Calculated properties

Y3AsS2 (space group P-3m1)
functional: TASK
density of states within about 0.2 eV of the Fermi level: 0.332 states/eV per atom

YLa4Se5 (space group I4/mmm)
functional: DFT-LDA
density of states within about 0.2 eV of the Fermi level: 0.537 states/eV per atom

PdTa2 (space group P4/nmm)
functional: HSE06 hybrid DFT
density of states within about 0.2 eV of the Fermi level: 0.682 states/eV per atom

CrZrTaC3 (space group Imm2), (010) surface, 8.9 Å film
functional: HSE06 hybrid DFT
density of states within about 0.2 eV of the Fermi level: 0.159 states/eV per atom
spin polarisation near the Fermi level: 11.05 %
largest spin moment on one atom: 2.622 μB

ReB2-type RuB2(10-10) (space group P6_3/mmc), slab thickness = 7.5 Å
functional: WC
remark: doubtful
density of states within about 0.2 eV of the Fermi level: 0.305 states/eV per atom

AgNiPt4(110) (space group P4/mmm), slab thickness = 5.8 Å
functional: DFT-LDA
density of states within about 0.2 eV of the Fermi level: 1.612 states/eV per atom
spin polarisation near the Fermi level: -21.33 %
largest spin moment on one atom: 0.630 μB

Rh2YB2C(100) (space group I4/mmm), slab thickness = 5.6 Å
functional: DFT-LDA
density of states within about 0.2 eV of the Fermi level: 0.400 states/eV per atom

Ga4CuNi2Y(11-20) (space group R-3m), slab thickness = 6.1 Å
functional: HSE06 hybrid DFT
density of states within about 0.2 eV of the Fermi level: 0.308 states/eV per atom

InMnHf2 (space group P4/mmm)
functional: GGA-PBEsol
density of states within about 0.2 eV of the Fermi level: 0.463 states/eV per atom
mean Fermi velocity: 3.236 10⁵ m/s

Sc7Co2Se2 (space group Imm2), (010) surface, 6.9 Å film
functional: optPBE-vdW
density of states within about 0.2 eV of the Fermi level: 1.271 states/eV per atom

Al5Ni2Ti(100) (space group I4/mmm), slab thickness = 5.9 Å
functional: r2SCAN meta-GGA
density of states within about 0.2 eV of the Fermi level: 0.421 states/eV per atom

CrMo(110) (space group Pm-3m), slab thickness = 12.7 Å
functional: DFT-LDA
density of states within about 0.2 eV of the Fermi level: 0.904 states/eV per atom

Sc4HfAl2 (space group R-3m), (11-20) surface, 9.6 Å film
functional: HISS
density of states within about 0.2 eV of the Fermi level: 0.617 states/eV per atom

Ta3Nb2Au (space group P4/mmm)
functional: HSE06 hybrid DFT
density of states within about 0.2 eV of the Fermi level: 0.752 states/eV per atom

GaNi4Pt4, slab cut parallel to the (100) plane, ~8 Å thick, indexed on the ordered crystal's axes
functional: r2SCAN meta-GGA
density of states within about 0.2 eV of the Fermi level: 0.884 states/eV per atom
spin polarisation near the Fermi level: -58.04 %
largest spin moment on one atom: 0.782 μB

MgCa4(001) (space group I4/m), slab thickness = 10.0 Å
functional: DFT-LDA
density of states within about 0.2 eV of the Fermi level: 1.226 states/eV per atom